DFT results

A neutral boron interstitial (B_i) in CaLaAuGe (F-43m, no. 216) (pure-element reservoirs, 32-atom supercell) was studied in hybrid DFT (HSE06) (remark: doubtful: it includes the strain energy of another functional's geometry), where its formation energy equals 2.02 eV.

the RbZnP (11-20) surface (P-6m2, no. 187) (film thickness 12.2 Å) was studied in r2SCAN+D3(BJ), where its EA equals 1.95 eV.

VSnS2Se2 (P-3m1) was studied in DFT (r2SCAN), where its DOS within ~0.4 eV of EF equals 0.315 states/eV per atom, its spin polarization around the Fermi energy equals 82.42 % and its maximum atom-resolved spin moment equals 1.377 μ_B.

Within HSE06+D3(BJ), InSiTe3 (P-31m, no. 162) is found to have a theoretical largest energy gap near the Fermi level of 0.779 eV and a theoretical HOMO-LUMO energy gap ΔEHL of 0.779 eV.

Ca4SO3Cl4 (C2, no. 5) was studied in rev-vdW-DF2 (remark: doubtful), where its hole effective mass mh* harmonically averaged over directions equals 2.720 m0.

BaCuCrTe3 (P2_1/m, no. 11) was studied in r2SCAN+rVV10, where its total magnetic moment per atom equals 0.50 μB per atom.

Within vdW-DF3-opt2, a germanium dopant on a gallium site (GeGa) (site 2 of 2) in ordered Ga0.6Al0.4As (I-4m2, no. 119) (site fraction 1/9) (remark: doubtful: it includes the strain energy of another functional's geometry) is found to have a substitutional energy of 1.39 eV.

Within DFT (PBEsol), the PdCu (10-10) surface (R-3m, no. 166) (film thickness 9.3 Å) is found to have a DOS within ~0.2 eV of EF of 0.678 states/eV per atom.